DFT results

According to SCAN+rVV10, Ca₂SbI (space group R3̄m, no. 166) has an electron effective mass of 0.39 m0. At the GGA-PBEsol level, Au₂RbPSe₄ (space group I222, no. 23) shows an electron effective mass of 0.64 m0. According to r2SCAN+rVV10, Al₄NP₃ (space group P3m1, no. 156) has an electron effective mass of 0.23 m0. At the r²SCAN level, TiSi₃C₄ (space group P3m1, no. 156) shows an electron effective mass of 0.92 m0. At the vdW-DF2 level, TlAgS (space group P4/nmm, no. 129) shows an electron effective mass of 0.20 m0. At the GGA-PBEsol level, VPbAsO₆ (space group P312, no. 149) (remark: doubtful) shows an electron effective mass of 0.69 m0. At the r2SCAN+rVV10 level, CdGe₂Cl₆ (space group C2/m, no. 12) shows an electron effective mass of 0.69 m0. According to GFN1-xTB (tight binding), Cu₂BeCl₄ (space group I4̄2m, no. 121) has an electron effective mass of 0.39 m0. At the r²SCAN level, La₃Ag₂LiO₆ (space group C2/m, no. 12) shows an electron effective mass of 0.87 m0. At the r2SCAN+D3(BJ) level, Zn₃BeAt₈ (space group C2, no. 5) shows an electron effective mass of 0.46 m0. According to r²SCAN, BiAuCaSr (space group F4̄3m, no. 216) (remark: doubtful) has an electron effective mass of 0.30 m0. According to MS1, KAgRbIrH6 (space group F-43m) has an electron effective mass of 0.75 m0. According to PBEsol+U, PbSn2ZnS4 (space group Cm) has an electron effective mass of 0.40 m0. According to GGA-PBEsol, RbIrS2 (space group R3m) has an electron effective mass of 0.42 m0. At the r²SCAN level, Zn₂HgBeTe₄ (space group P4̄m2, no. 115) shows an electron effective mass of 0.11 m0. According to r2SCAN+D3(BJ), Hf3TeSe2H3I3 (space group Cm) (remark: doubtful) has an electron effective mass of 0.64 m0.